| Formula | System | Theory | Remark | Reaction threshold energy from thermochemistry at 0 K [eV] |
|---|---|---|---|---|
| the gas-phase ion-pair formation e⁻ + SnCl → Sn⁺ + Cl⁻ + e⁻ | - | B2GP-PLYP-D3(BJ)//ωB97X-D3(BJ) | not checked against measurements | 7.41 |
| gas-phase ion-pair formation e⁻ + SiPh(OMe) → Si(OMe)⁺ + Ph⁻ + e⁻ | - | r²SCAN-D4//ωB97X-D3(BJ) | not checked against measurements | 8.95 |
| gas-phase dissociative electron attachment e⁻ + 1,2,4,5-C6H2F4 → C6HF4⁻ (SMILES Fc1[c]c(F)c(F)cc1F) + H | parent molecule: 1,2,4,5-tetrafluorobenzene | r²SCAN-D4//ωB97X-D3(BJ) | not checked against measurements | 2.03 |
| gas-phase dissociative ionization e⁻ + GaCl3(OMe2) → GaCl3 + Me2O⁺ + 2 e⁻ | - | PBE0-D3(BJ)//ωB97X-D3(BJ) | not checked against measurements | 10.58 |
| dissociative electron capture by gaseous GeCl2(PH3) to give GeCl(PH3) + Cl⁻ | - | r²SCAN-D4//ωB97X-D3(BJ) | not checked against measurements | 0.30 |
| gas-phase dissociative electron attachment e⁻ + BMe(NH2)2 → BMe(NH2) + NH2⁻ | - | B2GP-PLYP-D3(BJ)//ωB97X-D3(BJ) | not checked against measurements | 4.75 |
| dissociative electron attachment to gas-phase SiCl4 yielding SiCl3⁻ + Cl | - | r²SCAN-D4//ωB97X-D3(BJ) | not checked against measurements | 1.84 |
| reaction PtBr3(g) + e⁻ → PtBr2⁺(g) + Br(g) + 2e⁻ | - | CCSD(T)//ωB97X-D3(BJ) | not checked against measurements; a ground state's spin is unsure | 11.57 |
| gas-phase dissociative ionization e⁻ + SnMeI3 → SnMeI2 + I⁺ + 2 e⁻ | - | CCSD(T)//ωB97X-D3(BJ) | not checked against measurements | 12.78 |
| gas-phase dissociative electron attachment e⁻ + RhCp(C2Me2)(CO) → Rh(C2Me2)(CO)⁻ + Cp | C2Me2: 2-butyne | r²SCAN-D4//ωB97X-D3(BJ) | not checked against measurements | 1.68 |
| reaction SnF(OH)(g) + e⁻ → Sn(OH)⁺(g) + F(g) + 2e⁻ | - | CCSD(T)//ωB97X-D3(BJ) | not checked against measurements | 12.06 |
| gas-phase dissociative ionization e⁻ + Ti(OiPr) → Ti⁺ + OiPr + 2 e⁻ | - | PBE0-D3(BJ)//ωB97X-D3(BJ) | not checked against measurements; a ground state's spin is unsure | 10.62 |
| dissociative electron capture by gaseous AsO2Cl to give AsO2 + Cl⁻ | - | B2GP-PLYP-D3(BJ)//ωB97X-D3(BJ) | not checked against measurements | -0.95 |
| gas-phase dipolar dissociation e⁻ + SiCl2(OH2) → SiCl2⁻ + H2O⁺ + e⁻ | - | ωB97M-V//ωB97X-D3(BJ) | not checked against measurements | 11.87 |
| reaction WCl4(NH2)(g) + e⁻ → WCl3(NH2)⁺(g) + Cl⁻(g) + e⁻ | - | PBE0-D3(BJ)//ωB97X-D3(BJ) | not checked against measurements | 7.17 |
| dissociative electron attachment to gas-phase WClBr4 yielding WClBr3⁻ + Br | - | r²SCAN-D4//ωB97X-D3(BJ) | not checked against measurements | 0.16 |
| formation of a rearranged HOCH2CH2O⁺ ion via e⁻ + HOCH2CH2OH → HOCH2CH2O⁺ + H + 2e⁻ in the gas phase | parent molecule: ethylene glycol | PBE0-D3(BJ)//ωB97X-D3(BJ) | - | 10.76 |
| reaction TiF4(AsH3)(g) + e⁻ → TiF3(AsH3)⁺(g) + F⁻(g) + e⁻ | - | PBE0-D3(BJ)//ωB97X-D3(BJ) | not checked against measurements | 9.50 |
| ionizing collision of an electron with a free TaO2F molecule producing TaOF + O⁺ + 2e | - | r²SCAN-D4//ωB97X-D3(BJ) | not checked against measurements | 20.62 |
| the gas-phase dissociative ionization e⁻ + InHMe2 → InMe2⁺ + H + 2 e⁻ | - | ωB97M-V//ωB97X-D3(BJ) | not checked against measurements | 8.87 |
| gas-phase reaction e + Ru(CO) → CO⁺ + Ru + 2e | - | CCSD(T)//ωB97X-D3(BJ) | not checked against measurements; an atom's spin-orbit lowering may be too small | 15.92 |
| the gas-phase ion-pair formation e⁻ + PdOBr → PdBr⁺ + O⁻ + e⁻ | - | r²SCAN-D4//ωB97X-D3(BJ) | not checked against measurements | 10.85 |
| gas-phase ion-pair formation e⁻ + InCl2(OPh) → InCl2⁻ + OPh⁺ + e⁻ | - | B2GP-PLYP-D3(BJ)//ωB97X-D3(BJ) | not checked against measurements | 7.47 |
| reaction SrH2(g) + e⁻ → SrH⁺(g) + H⁻(g) + e⁻ | - | r²SCAN-D4//ωB97X-D3(BJ) | not checked against measurements | 6.90 |